Task: estimate the r2SCAN result for the C15 LaIr2 (100) surface.
Answer: E_vac − E_F 3.47 eV

Task: estimate the r2SCAN result for the hexagonal Th5CSb3 (21-30) surface [P63/mcm, No. 193].
Answer: E_vac − E_F 3.61 eV

Q: What does r2SCAN give for the orthorhombic HfWSi (101) surface [Pnma, No. 62]?
A: The E_vac − E_F is 3.84 eV.

Q: What does PBEsol give for the tetragonal Li4TaO5 (110) surface [I4/m, No. 87]?
A: The E_vac − E_F is 6.02 eV.

Q: What does r2SCAN give for the rhombohedral Rh2PtSn4 (10-14) surface [R-3m, No. 166]?
A: The E_vac − E_F is 4.43 eV.

Q: What does PBEsol give for the (01-15) surface of ZrNb3C4 [R-3m]?
A: The E_vac − E_F is 3.18 eV.

Task: estimate the r2SCAN result for the (10-10) surface of HgHf4N3 [P63/mmc].
Answer: E_vac − E_F 3.39 eV

Task: estimate the r2SCAN result for the tetragonal Ta4NbC4 (001) surface [I4/m, No. 87].
Answer: E_vac − E_F 3.66 eV

Q: What does r2SCAN give for the (01-11) surface of Ir2In3 [P-3m1]?
A: The E_vac − E_F is 4.39 eV.

Task: estimate the r²SCAN+rVV10 result for the (10-17) surface of HfTiN2 [R-3m].
Answer: E_vac − E_F 2.92 eV

Task: estimate the r2SCAN result for the cubic HfNb2Mo (211) surface [Fm-3m, No. 225].
Answer: E_vac − E_F 3.77 eV

Q: What does PBEsol give for the monoclinic Zr5N2 (71-1) surface [C2/c, No. 15]?
A: The E_vac − E_F is 3.26 eV.

Task: estimate the r2SCAN result for the hexagonal CoSn (0001) surface [P6/mmm, No. 191].
Answer: E_vac − E_F 4.57 eV

Task: estimate the r2SCAN result for the orthorhombic TiPd martensite (111) surface.
Answer: E_vac − E_F 4.04 eV

Task: estimate the r2SCAN result for the tetragonal TiVCu (102) surface [P4/nmm, No. 129].
Answer: E_vac − E_F 3.88 eV

Task: estimate the r2SCAN result for the tetragonal V4MoMn (111) surface [P4/mmm, No. 123].
Answer: E_vac − E_F 4.17 eV

Q: What does r2SCAN give for the (130) surface of LaIrIn2 [Cmcm]?
A: The E_vac − E_F is 3.79 eV.

Q: What does r2SCAN give for the tetragonal Fe3Ni4 (103) surface [I4/mmm, No. 139]?
A: The E_vac − E_F is 4.51 eV.

Task: estimate the r2SCAN result for the monoclinic Sc2Hf3N4 (40-1) surface [C2/m, No. 12].
Answer: E_vac − E_F 2.60 eV

Task: estimate the r2SCAN result for the orthorhombic FeZn2 (130) surface [Cmcm, No. 63].
Answer: E_vac − E_F 4.50 eV

Task: estimate the r2SCAN result for the orthorhombic ZrFe2SiC (112) surface [Cmcm, No. 63].
Answer: E_vac − E_F 4.30 eV

Task: estimate the r2SCAN result for the monoclinic CoSn2 (010) surface [C2/m, No. 12].
Answer: E_vac − E_F 4.41 eV

Task: estimate the r2SCAN result for the hexagonal ScHf (11-20) surface [P-6m2, No. 187].
Answer: E_vac − E_F 3.19 eV

Q: What does r2SCAN give for the orthorhombic Zr6O2N (001) surface [Pnnm, No. 58]?
A: The E_vac − E_F is 2.94 eV.

Task: estimate the PBEsol result for the Nb2GaC MAX phase (10-10) surface.
Answer: E_vac − E_F 4.14 eV

Q: What does r2SCAN give for the monoclinic Ta2Ni7 (001) surface [C2/m, No. 12] (spin-paired calculation)?
A: The E_vac − E_F is 4.45 eV.

Task: estimate the r²SCAN+rVV10 result for the hexagonal Sc2GeN (10-10) surface [P63/mmc, No. 194].
Answer: E_vac − E_F 3.29 eV

Q: What does r²SCAN+rVV10 give for the (11-21) surface of Sc2TaB6 [P6/mmm]?
A: The E_vac − E_F is 4.15 eV.

Task: estimate the r2SCAN result for the orthorhombic Sc3In5 (221) surface [Cmmm, No. 65].
Answer: E_vac − E_F 4.02 eV

Task: estimate the r2SCAN result for the B20 MnSi (100) surface.
Answer: E_vac − E_F 4.37 eV

Q: What does PBEsol give for the tetragonal Ti2Si (112) surface [I4/mcm, No. 140]?
A: The E_vac − E_F is 3.76 eV.

Q: What does r²SCAN+rVV10 give for the trigonal BiZr2O2 (01-11) surface [P-3m1, No. 164]?
A: The E_vac − E_F is 3.57 eV.